{"compound": "Sc3Ta2C4", "space_group": "C2/m, no. 12", "method": "r²SCAN", "bulk modulus B [GPa]": 164}
{"compound": "ScTiSnN", "space_group": "P63mc, no. 186", "method": "r²SCAN", "shear elastic modulus [GPa]": 87.8, "elastic modulus [GPa]": 216, "Poisson's ratio": 0.23, "mass density [g/cm³]": 6.03, "bulk modulus B [GPa]": 134, "AU": 0.02}
{"compound": "CaSb4O4(SO4)2(OH)2·2H2O", "space_group": "C2/c", "system": "121Sb Mössbauer spectrum", "method": "r2SCAN+rVV10", "average isomer shift relative to InSb [mm/s]": -5.53}
{"compound": "LaMgPt", "space_group": "P-62m, no. 189", "method": "r²SCAN", "Mg–Pt nearest-neighbor distance [angstrom]": 2.75, "La–Pt nearest-neighbor distance [angstrom]": 3.11}
{"compound": "Rh3Pt4Zn2", "space_group": "C2/m, no. 12", "method": "r²SCAN", "4d orbital population per Rh atom (occupied states)": 8.3, "occupied Rh 4d band center relative to the Fermi level [eV]": -2.62, "5d orbital population per Pt atom (occupied states)": 9.0, "occupied Pt 5d band center relative to the Fermi level [eV]": -3.63, "3d orbital population per Zn atom (occupied states)": 10, "occupied Zn 3d band center relative to the Fermi level [eV]": -7.24}
{"compound": "Sr2La4Sb3N2", "space_group": "I4/mmm, no. 139", "method": "r2SCAN+rVV10", "intensity reflection coefficient at 450 nm [%]": 38, "intensity reflection coefficient at 550 nm [%]": 31, "intensity reflection coefficient at 633 nm [%]": 30, "intensity reflection coefficient at 650 nm [%]": 30}
{"compound": "CdH2P2O7", "space_group": "C2/c, no. 15", "method": "r²SCAN", "bulk modulus B [GPa]": 53.1}
{"compound": "CoB2O4", "space_group": "C2/c", "method": "r2SCAN+U", "mh at 22° to [001] [m₀]": 5.3, "b-axis hole mass mh,b [m₀]": 10, "effective hole mass along a direction tilted 22° from the normal to the b–c plane [m₀]": 14}
{"compound": "Ge3SbSe6", "space_group": "P21/m", "method": "r2SCAN+rVV10", "calculated energy band gap [eV]": 0.00}
{"compound": "Sr2BiFeO5", "space_group": "Cmc21, no. 36", "method": "r2SCAN+U", "spacing between the uppermost valence band and the next one of like spin [eV]": 0.00}
{"compound": "Cs2HgPo", "space_group": "Fm-3m", "method": "r2SCAN+rVV10", "calculated energy band gap [eV]": 1.90}
{"compound": "CsLiMnSe2", "space_group": "I-4m2, no. 119", "method": "r2SCAN+rVV10 shifted to the HSE06 gap", "direct absorption onset at α = 1 μm⁻¹ [eV]": 3.63, "calculated onset–gap separation (E_onset − E_gap) [eV]": 0.41, "direct absorption onset at α = 10 μm⁻¹ [eV]": 3.87, "optical absorption coefficient for vertical transitions at a wavelength of 589 nm [per μm]": 0.00, "ideal solar cell efficiency η (thickness L = 0.5 μm, direct absorption) [%]": 0.7}